First-principles data

Calculations on HgCo₃Si₄O₁₁Cl₂ in #8 with r²SCAN+U+rVV10 yield a calculated bandgap energy of 3.1 eV. Calculations on BaCaY2F10 in Cmc21 with hybrid DFT (HSE06) yield a calculated direct gap Eg^dir of 8.98 eV. With DFT (r2SCAN), we obtain for AlCrO₃ in #194 a cell volume per atom of 9 Å³/atom. Calculations on Rb₂VSe₃ in #63 with r²SCAN+rVV10 yield a ρ_calc of 4.14 g/cm³, a decomposition energy ΔEd (compound minus competing phases) of 25 meV per atom and a crystal binding energy relative to isolated atoms of 3.68 eV per atom. Calculations on TaPt₇ in #187 with DFT (r2SCAN) yield a cell volume per atom of 16 Å³/atom. With DFT (r2SCAN), we obtain for Sc₂ZrN₂ in #71 a magnetization M of 0.0 μB/atom. Calculations on BeSiN2 in P-4m2 with DFT (r2SCAN) yield a rigidity modulus of 194 GPa and a Young modulus of 461 GPa. Calculations on Nd7VO4Se8 in Pbam with DFT (r2SCAN) (remark: 4f moments left out; the magnetic order is undecided) yield a magnetization M of 0.1 μB/atom. With r²SCAN+U, we obtain for a (101)-oriented surface of tetragonal scheelite BiVO₄ in #88 a valence band maximum below the vacuum level of 6.3 eV. With hybrid DFT (HSE06), we obtain for SiO₂ in #139 a calculated bandgap energy of 7.5 eV. As measured, SiO2 (quartz, P3121) has a band gap of 9.0 eV (approximate). With DFT (r2SCAN), we obtain for CsIr₃O₆ in #194 (non-spin-polarized) a ρ_calc of 7.76 g/cm³, a crystal binding energy relative to isolated atoms of 4.64 eV per atom and an electronic DOS g(EF) of 0.753 per eV per atom. With DFT (r2SCAN), we obtain for MnFe₂Al₂ in #65 a cell volume per atom of 13 Å³/atom. Calculations on Ba₂CaH₆ in #64 with r²SCAN+rVV10 yield a cell volume per atom of 19 Å³/atom. With a calculation of effective masses (r²SCAN on HSE06's structure, without spin-orbit coupling), we obtain for 4H-SiC in P63mc a magnitude of the exchange splitting of the conduction band edge of 0.00 eV, an energy of the next band above the CBM at the same k-point, relative to the CBM of 0.16 eV, a minimum energy spacing between the highest and second-highest valence bands near the band edge of 0.00 eV, a lowest hole effective mass in any crystal direction of 1.26 mₑ, an effective hole mass mh* along the direction of largest mass of 1.29 mₑ and an energy separation between the VBM and the opposite-spin valence band edge of 0.00 eV. Experimentally, SiC (P63mc) has a hole mass of 1 m_e (4H, 300 K). With DFT (r2SCAN), we obtain for AlSi₂₉C₂₉N in #157 a cell volume per atom of 10 Å³/atom. Calculations on a (112̄0)-oriented surface of Be₂TiO₄ in #148 with DFT (r2SCAN) yield a γ_surf of 1.2 J/m². With DFT (r2SCAN), we obtain for Ba₂MgAu₃ in #59 a ΔEf of -0.7 eV per atom. With r²SCAN+rVV10, we obtain for a (012)-oriented surface of PbCdI₄ in #14 a γ_surf of 0.2 J/m². Calculations on RbY₇Te₂₀ in #8 with r²SCAN+rVV10 yield a ρ_calc of 6.14 g/cm³, a decomposition energy ΔEd (compound minus competing phases) of 18 meV per atom, a crystal binding energy relative to isolated atoms of 4.05 eV per atom and an electronic DOS g(EF) of 0.13 per eV per atom. With DFT (r2SCAN), we obtain for Ti₃B₅O in #164 a ΔEf of -1.4 eV per atom. With r²SCAN+rVV10, we obtain for Ba₄Te₃ in #166 a cell volume per atom of 48 Å³/atom. Calculations on CsBa₆Zr₇O₂₁ in #194 with DFT (r2SCAN) yield a cell volume per atom of 15 Å³/atom. Calculations on K₂Nd₁₈Te₂₁ in #189 with r²SCAN+rVV10 yield an area-weighted mean surface energy from the Wulff construction of 0.52 J/m², a fractional area of the dominant set of symmetry-equivalent faces on the Wulff polyhedron of 52 %, a flatness of the minimum-surface-energy crystal shape of 2.27, an elongation of the equilibrium morphology of 1, a degree of sphericity of the equilibrium crystal habit of 0.81 and an energy of formation for a particle 5 nanometres in size of -1.516 eV per atom. With DFT (r2SCAN), we obtain for Ba₂Pt₂Al in #71 a cell volume per atom of 27 Å³/atom.